{"formula": "Cu₂SnSeS₂", "sg": "Cmc2₁", "xc": "hybrid DFT (HSE06)", "magnetic moment per atom [Bohr magnetons per atom]": 0.0}
{"formula": "Sc4Al4O11", "sg": "P1", "xc": "r²SCAN+rVV10", "magnetic moment per atom [Bohr magnetons per atom]": 0.0}
{"formula": "Ni₂FeSbO₆", "sg": "R3", "xc": "DFT (r2SCAN)", "magnetic moment per atom [Bohr magnetons per atom]": 0.0}
{"formula": "CaMg₅P₄", "sg": "P3̄m1", "xc": "DFT (r2SCAN)", "magnetic moment per atom [Bohr magnetons per atom]": 0.0}
{"formula": "NaNi₄H₈", "sg": "I4̄m2", "xc": "DFT (r2SCAN)", "magnetic moment per atom [Bohr magnetons per atom]": 0.0}
{"formula": "Ta₈W", "sg": "I4/mmm", "xc": "DFT (r2SCAN)", "magnetic moment per atom [Bohr magnetons per atom]": 0.0}
{"formula": "Sc₃ZrO", "sg": "P4/mmm", "xc": "r²SCAN+rVV10", "magnetic moment per atom [Bohr magnetons per atom]": 0.0}
{"formula": "CuZn₂GaS₄", "sg": "I4̄2m", "xc": "DFT (r2SCAN)", "magnetic moment per atom [Bohr magnetons per atom]": 0.0}
{"formula": "Pr₃Mg₇In₄", "sg": "C2/m", "xc": "r²SCAN+rVV10", "remark": "4f moments left out", "magnetic moment per atom [Bohr magnetons per atom]": 0.0}
{"formula": "GeVO₄", "sg": "I4₁/amd", "xc": "DFT (r2SCAN)", "remark": "the magnetic order is undecided", "magnetic moment per atom [Bohr magnetons per atom]": 0.2}
{"formula": "FeNbO₄", "sg": "C2/m", "xc": "r²SCAN+U", "magnetic moment per atom [Bohr magnetons per atom]": 0.0}
{"formula": "CaMg₂UN₄", "sg": "I4/mmm", "xc": "DFT (r2SCAN)", "magnetic moment per atom [Bohr magnetons per atom]": 0.0}